HSE06 predicts that Ba2NbSbO6 (R3) has a theoretical band gap of 3.27 eV.
an optimally tuned hybrid with spin-orbit coupling predicts that NaYCdO3 (C2/m) has a theoretical band gap of 4.40 eV.
r2SCAN+rVV10 predicts that CaF2 (Fm-3m) has a net magnetic moment of 0.00 μB/atom.
r²SCAN gives LaPd2As2 (I4/mmm) a formation energy of -0.99 eV/atom.